First-principles data

1. monoclinic MnBi4S7 (#12): HSE06 calculated minimum direct band gap 1.74 eV
2. orthorhombic Sn2BiTe3 (#71): r2SCAN+rVV10 width of the energy range where the principal components of Re ε differ in sign 0.00 eV, average interband ε₂ between 800 and 2500 nm 48
3. monoclinic MnK2Br4Cl2 (#12): r2SCAN+U+rVV10 energy above the ground-state hull 60 meV atom⁻¹, volumetric mass density 3.50 g cm⁻³
4. triclinic Zn(IO3)2·2H2O (#2): r2SCAN+rVV10 hole effective mass mh* at 7° from [010] 1.9 m₀, hole effective mass at 9° from the normal to the ab plane 3.3 m₀, mh at 5° to the (100) plane normal 20 m₀
5. tetragonal ULi3O4 (#139): r2SCAN+U average Bader charge of Li 0.90 e, average Bader charge of U 2.73 e, average Bader charge of O -1.36 e
6. Y2Ni5C3 (P4/mbm): r2SCAN reflectance (λ = 450 nm) 40 %, reflectance (λ = 550 nm) 44 %, reflectance (λ = 633 nm) 51 %, reflectance (λ = 650 nm) 53 %
7. monoclinic K3HoP2O8 (#11): r2SCAN modulus of rigidity (G) 36.0 GPa, elastic modulus (E) 90.5 GPa, Poisson's ratio 0.26, volumetric mass density 4.07 g cm⁻³, bulk modulus (K) 60.0 GPa, universal anisotropy 0.43
8. monoclinic GaNaS3 (#4): r2SCAN energy above the ground-state hull 68 meV atom⁻¹, cohesive energy 3.40 eV atom⁻¹, volumetric mass density 2.72 g cm⁻³
9. cubic CoCu3Se4 (#215): r2SCAN mean atomic volume 20.5 Å³ per atom
10. triclinic Fe7O20P4 (#2): r2SCAN+U n-type DOS effective mass 5.4 m₀, Nc at 300 K 3.1e+20 cm^-3, CB1–CB2 separation within the CBM spin channel 0.31 eV, spin splitting between the conduction band edges 0.42 eV, hole effective mass mp* 9.1 m₀, valence-band density-of-states effective mass 9.0 m₀
11. orthorhombic CeRa2O4 (#55): r2SCAN shifted to the HSE06 gap long-wavelength refractive index 1.99, electronic dielectric constant 3.98, index of refraction at 589 nm 2.04, long-wavelength birefringence 0.057, birefringence at 589 nm 0.067, V-number 27
12. orthorhombic tantalum trialuminide (#59): r2SCAN PDOS(EF) of tantalum 5d orbitals per eV per atom of Ta 0.13, PDOS(EF) of aluminum 3p orbitals per eV per atom of Al 0.013